First-principles data

With DFT (r2SCAN), we obtain for the (10-11) face of Ca1 Ir2 O9 Sr3 (P-3m1) (remark: perhaps lowered by a distortion) a surface energy γ of 1.17 J m-2.
Calculations on Ta6Ni7 (R-3m) with r2SCAN+rVV10 (remark: with spin-orbit coupling) yield a signed distance to the hull of all other phases (positive above) of 41 meV per atom.
With DFT (r2SCAN), we obtain for the (112) face of scheelite-type AgTcO4 a valence band maximum below the vacuum level of 7.27 eV.
With DFT (r2SCAN), we obtain for Pd3Te4 (C2/m) an intermediate-to-maximum principal plasma frequency ratio of 0.74, a flat-surface solar absorptance of 29 %, a visible light transmittance of a film 10 nm thick of 30 %, a LSPR quality factor −ε′/ε″ (λ = 633 nm) of 0.95, a reflectivity R(λ = 633 nm) of 72 % and a polarization contrast in reflectance at 633 nm of 13 points.
Calculations on ordered RaZr0.75Ti0.25O3 (P4/mmm) with hybrid DFT (HSE06) yield a calculated band-gap energy (incl. SOC) of 3.20 eV, a density of 8.04 g/cm^3 and a signed distance to the hull of all other phases (positive above) of 18 meV per atom.
With Meep, on r2SCAN, we obtain for RuAs (Pnma) a wire-grid polarisation extinction ratio for 193 nm light of 24.1 dB and a WGP transmittance at 193 nm of 35 %.
Calculations on Cu1 Pt2 Se4 (Fd-3m) (temperature: 300) with r2SCAN+rVV10 yield a four-phonon contribution to the total scattering rate of heat-carrying phonons at 300 K (BTE, r2SCAN) of 5.5 % and a κ-weighted median phonon MFP (r2SCAN, BTE, 300 K) of 106.9 nm.
With BSE on r2SCAN, we obtain for Ba2 O3 Zn1 (C2/c) an O K-edge linear dichroism of 2.48 Mb and a BSE depth of the lowest-energy O K-edge XAS peak below the CBM of 0.6 eV.